Computed values

HSE06 run on near-interfacial V_O defect with one H atom added, a-Al2O3 on a-InGaZn4O7, within non-crystalline Al2O3, 0.7 Å from interface no. 1 (remark: one site in one model) finished: net spin magnetic moment in charge state +1 = 0.00 Bohr magnetons, nearest-neighbor distance of the H atom, to Al, charge state +1 = 1.704 Å, IAO-based partial atomic charge on H at total charge +1 = -0.34 e
HSE06 run on interstitial O near the interface of SiO2 on Si(001) under 1.5% biaxial compression, z = 6.0 Å into a-SiO2 (z = 0 at interface 1), nearest bonded atoms 2 Si at q = 0 and 2 Si at q = -2 (remark: one site in one model) finished: net spin magnetic moment in charge state -1 = 1 Bohr magnetons, nearest-neighbor distance of the O atom, to Si, charge state -1 = 1.663 Å, IAO-based partial atomic charge on O at total charge -1 = -0.57 e, Hirshfeld spin population of the most spin-polarized atom, O, charge state -1 = 0.84 Bohr magnetons
HSE06 run on arsenic atom replacing tin in a free-standing 1T-SnS2 monolayer (remark: such sites, shapes and spins missed their lab check) finished: spin magnetic moment per supercell, charge state 0 = 1 Bohr magnetons, dNN(As–S), q = 0 = 2.49 Å, q_Bader(As), charge state 0 = 1.09 e, spin magnetic moment per supercell, charge state -1 = 0.0 Bohr magnetons, dNN(As–S), q = -1 = 2.58 Å, q_Bader(As), charge state -1 = 1.02 e
HSE06 run on O vacancy with added F near the interface of orthorhombic Hf0.5Zr0.5O2(100) on amorphous SiO2, 0.7 Å beyond interface 1, inside orthorhombic Hf0.5Zr0.5O2 (remark: one site in one model) finished: net spin magnetic moment in charge state +1 = 0.00 Bohr magnetons, nearest-neighbor distance of the F atom, to Zr, charge state +1 = 2.066 Å, IAO-based partial atomic charge on F at total charge +1 = -0.49 e